compound, symmetry, system, functional, remark, energy ħω_pl of the lowest plasma resonance (highest-conductivity or mean polarisation) [eV]
Hf2TiC2Cl2, R-3m, -, "r²SCAN+rVV10, for the best-conducting or the mean polarisation", -, 11.63
Ca2Pd4As3, I-4m2, -, "r²SCAN, for the best-conducting or the mean polarisation", -, 14.08
CaPtZn2Ge, I4mm, -, "r²SCAN, for the best-conducting or the mean polarisation", -, 13.92
Sr2Mg2Zn, Immm, -, "r²SCAN, for the best-conducting or the mean polarisation", -, 9.41
KGaAs, P-6m2, -, "r²SCAN, for the best-conducting or the mean polarisation", -, 1.66
Sr4Sb4I3, I4/mmm, -, "r²SCAN, for the best-conducting or the mean polarisation", -, 14.29
BaRh2B2, I4/mmm, "wavelength: 633, thickness: 10", "PBEsol, for the best-conducting or the mean polarisation", above a zero of ε1 at 1.15 eV that is too damped to count, 11.72
NaCuTe2, P4/nmm, -, "r²SCAN+rVV10, for the best-conducting or the mean polarisation", -, 2.77
NaGe, P4/mmm, -, "r²SCAN, for the best-conducting or the mean polarisation", -, 3.95
Y2Zn17, R-3m, -, "r²SCAN, for the best-conducting or the mean polarisation", above a zero of ε1 at 1.45 eV that is too damped to count, 12.74
MgPt2Ga, Fm-3m, -, "r²SCAN, for the best-conducting or the mean polarisation", -, 18.41
ZrCl, P-3m1, -, "r²SCAN, for the best-conducting or the mean polarisation", -, 5.88
diniobium carbide, Pnma, -, "r²SCAN, for the best-conducting or the mean polarisation", above a zero of ε1 at 0.37 eV that is too damped to count, 20.95
Ca2Sn5Sb, P4/mmm, -, "r²SCAN, for the best-conducting or the mean polarisation", -, 13.61
Sr3Pt, Cmcm, -, "r²SCAN, for the best-conducting or the mean polarisation", above a zero of ε1 at 2.97 eV that is too damped to count, 6.52
PtCuIn3Sn, R3m, -, "r²SCAN+rVV10, for the best-conducting or the mean polarisation", -, 13.14